Calculated properties

[r2SCAN+rVV10] PaUO5 (space group Ima2) (remark: the magnetic order is undecided): maximum local magnetic moment = 0.86 μB, magnetic polarization J = 0.14 T, ferromagnetic stabilization energy relative to the lowest competing magnetic order = 0.0 meV per magnetic atom